r2SCAN+D4 gives a neutral Cd vacancy (site 1 of 3) in MgCd6ZnSe8 (P-42m) (32-atom cell, from the pure elements) a defect formation energy of 4.01 eV.
PET-OMat-S (machine-learned potential) predicts that neutral antisite aluminum on the zirconium sublattice (next to 8 In and 4 Zr) in AlIn2Zr3 (P4/mmm) (24-atom cell, from the pure elements) has a defect formation energy of 0.44 eV.
rev-vdW-DF2 predicts that a neutral missing arsenic atom (next to 6 Rh and 3 Ti) in AsRhTi (P31m) (27-atom cell, from the pure elements) (remark: doubtful: it includes the strain energy of another functional's geometry) has a defect formation energy of 1.03 eV.
PBEsol predicts that neutral antisite tungsten on the titanium sublattice (site 2 of 2) in N5TaTi2W2 (P3m1) (40-atom cell, from the pure elements) has a defect formation energy of 1.66 eV.
LDA gives a neutral Ar interstitial in LaAuOS (Cmme) (32-atom cell, from the pure elements) (remark: doubtful: it includes the strain energy of another functional's geometry) a defect formation energy of 2.90 eV.
r2SCAN+D3(BJ) gives a neutral missing sulfur atom (next to 1 Mo and 2 Ta) in MoS8Ta2V (Pmm2) (24-atom cell, from the pure elements) a defect formation energy of 3.38 eV.
LDA gives a neutral missing tungsten atom in IrMoRhW (Pmmm) (32-atom cell, from the pure elements) (remark: doubtful: it includes the strain energy of another functional's geometry) a defect formation energy of 3.77 eV.
rVV10 gives a neutral helium interstitial defect in Bi2Pb2Po2S3 (P-3m1) (36-atom cell, from the pure elements) a defect formation energy of 0.48 eV.
r2SCAN+D4 gives a neutral missing aluminum atom (site 2 of 2) in Al2GaN3 (P31m) (36-atom cell, from the pure elements) (remark: doubtful: it includes the strain energy of another functional's geometry) a defect formation energy of 9.62 eV.
r2SCAN predicts that a neutral N interstitial in MgCu5 (R32) (24-atom cell, Mg-rich) has a defect formation energy of 1.08 eV.
LDA predicts that a neutral missing selenium atom (6-fold site) in La2Se3 (P21/m) (30-atom cell, Se-rich) (remark: doubtful: it includes the strain energy of another functional's geometry) has a defect formation energy of 2.82 eV.
HSE06 gives a neutral Te vacancy (site 1 of 6) in Zn7SeTe6 (R3m) (42-atom cell, from the pure elements) (remark: doubtful: it includes the strain energy of another functional's geometry) a defect formation energy of 3.23 eV.
HSE06 gives a neutral Y-on-Zn antisite (site 4 of 4) in YSc3Zn8 (P3m1) (36-atom cell, from the pure elements) (remark: doubtful: it includes the strain energy of another functional's geometry) a defect formation energy of 1.92 eV.
PBEsol predicts that a neutral missing phosphorus atom (site 8 of 8) in Mo3P8Ta3W2 (Pm) (32-atom cell, from the pure elements) has a defect formation energy of 3.63 eV.
r2SCAN+SOC gives neutral antisite palladium on the lanthanum sublattice (next to 8 Cu and 4 Pd) in Cu3La2Pd (Fmmm) (36-atom cell, from the pure elements) (remark: doubtful: it includes the strain energy of another functional's geometry) a defect formation energy of 2.20 eV.
r2SCAN+SOC gives neutral antisite magnesium on the strontium sublattice (8-fold site) in AlMg3Sr4 (P4/mmm) (32-atom cell, from the pure elements) (remark: doubtful: it includes the strain energy of another functional's geometry) a defect formation energy of 0.42 eV.
PET-MAD-S 1.6 (machine-learned potential) predicts that a neutral missing tellurium atom in Cd2Mg2S3Te (Cmmm) (32-atom cell, from the pure elements) has a defect formation energy of 1.65 eV.
HSE06 gives a neutral missing ruthenium atom (site 1 of 5) in Pt7Ru5 (Cm) (36-atom cell, Pt-rich) (remark: doubtful: it includes the strain energy of another functional's geometry) a defect formation energy of 1.14 eV.
r2SCAN gives a neutral missing tellurium atom (site 5 of 5) in Cd2SeTe5Zn4 (P1) (24-atom cell, from the pure elements) a defect formation energy of 2.80 eV.
HSE06 predicts that a neutral missing rhodium atom (site 2 of 2) in Ba2Rh (P-3m1) (36-atom cell, Ba-rich) (remark: doubtful: it includes the strain energy of another functional's geometry) has a defect formation energy of -0.67 eV.
r2SCAN+D3(BJ)-ATM gives a neutral missing copper atom in CuPd2Sn (P4/mmm) (32-atom cell, from the pure elements) a defect formation energy of 0.38 eV.
PBEsol gives a neutral O vacancy (next to 2 Nb) in TaNbO5 (Pm) (28-atom cell, from the pure elements) a defect formation energy of 4.93 eV.
r2SCAN+D3(BJ)-ATM predicts that a neutral Sn vacancy (next to 4 Cu) in Au2Cu3InSn6 (Cm) (36-atom cell, from the pure elements) (remark: doubtful) has a defect formation energy of 0.34 eV.
SevenNet-l3i5 (machine-learned potential) gives neutral antisite tellurium on the bismuth sublattice (site 2 of 2) in Ba8Bi5Te (I-4) (28-atom cell, from the pure elements) a defect formation energy of -1.66 eV.
MS1 gives a neutral Li interstitial in RbGeSbBr6 (P312) (27-atom cell, from the pure elements) (remark: doubtful: it includes the strain energy of another functional's geometry) a defect formation energy of -0.53 eV.
PBEsol gives a neutral missing carbon atom (next to 1 Hf, 4 Nb and 1 Ta) in C3HfNbTa (P4mm) (48-atom cell, from the pure elements) a defect formation energy of 0.54 eV.
optPBE-vdW predicts that a neutral Pb-on-Mg antisite (site 3 of 3) in Mg3Pb4S3Se4 (R3m) (42-atom cell, from the pure elements) (remark: doubtful: it includes the strain energy of another functional's geometry) has a defect formation energy of 1.79 eV.
r2SCAN predicts that a neutral missing zinc atom (site 2 of 3) in AgAl3Y2Zn4 (P-4m2) (30-atom cell, from the pure elements) (remark: doubtful) has a defect formation energy of 1.07 eV.
HSE06 predicts that the neutral lanthanum self-interstitial in Bi9La2Sr (P4/mmm) (24-atom cell, from the pure elements) (remark: doubtful: it includes the strain energy of another functional's geometry) has a defect formation energy of 0.08 eV.
PET-OMat-S+D3(BJ) (machine-learned potential) gives a neutral N vacancy (site 1 of 2) in Al4N3P (Cmc21) (48-atom cell, from the pure elements) a defect formation energy of 4.11 eV.
r2SCAN predicts that a neutral missing nickel atom (4-fold site) in Ca2CuGa4Ni3 (P-4m2) (30-atom cell, from the pure elements) has a defect formation energy of 0.62 eV.
LDA predicts that a neutral hydrogen interstitial defect in Co4Ga8Y (I4/mmm) (26-atom cell, from the pure elements) (remark: doubtful: it includes the strain energy of another functional's geometry) has a defect formation energy of -0.33 eV.